DFT results

## MgInO(BO<sub>3</sub>) in #62
DFT-r2SCAN results
net magnetic moment μ: 0.00 μB per atom

## NaYMgGe<sub>2</sub>Se<sub>6</sub> in #149
r²SCAN+rVV10 results
net magnetic moment μ: 0.00 μB per atom

## NaTi5O4 in P63mc
r²SCAN+rVV10 results
net magnetic moment μ: 0.00 μB per atom

## Ti<sub>4</sub>Ni<sub>5</sub>Sb<sub>5</sub> (titanium nickel antimonide) in #82
DFT-r2SCAN results
net magnetic moment μ: 0.00 μB per atom